DFT results

Crystal & Space group & System & Theory & Atomic volume [Å³/atom] \\
\hline
Y$_{2}$SbO$_{2}$ & I4/mmm, no. 139 & - & r2SCAN & 19.6 \\
Ti$_{5}$MoRu$_{4}$ & P4/mmm, no. 123 & - & HSE06 & 14.5 \\
Ta$_{5}$Al$_{2}$C$_{3}$ & R$\bar{3}$m, no. 166 & - & PET-OMAD-S (machine-learned potential) & 13.5 \\
GaAl$_{5}$P$_{4}$As$_{2}$ & Cm, no. 8 & - & r2SCAN & 21.2 \\
CH$_{4}$N$_{2}$Se & Pmc2$_{1}$, no. 26 & - & rVV10 & 11.8 \\
SnTe$_{3}$ & P4/nmm, no. 129 & - & OFR2 & 31.1 \\
BaLa$_{2}$Cu & R$\bar{3}$m, no. 166 & - & vdW-DF-cx & 34.0 \\
CuHg$_{2}$GaSe$_{3}$S & Cm, no. 8 & Cm order with 67% unlike pairs & MACE-MPA-0 (machine-learned potential) & 25.7 \\
Pb3STeSe & C2/m & under biaxial strain of -1.2% in the (100) plane & HSE06 & 29.7 \\
K$_{2}$Pb$_{2}$AsP & R3m, no. 160 & - & PBEsol & 31.8 \\
BaCdTiSe$_{4}$ & P2$_{1}$/m, no. 11 & +1% biaxial strain in the (100) plane & PBEsol & 27.9 \\
Hf$_{2}$IrPtCu$_{2}$Al$_{2}$ & Pmmm, no. 47 & - & r2SCAN & 15.5 \\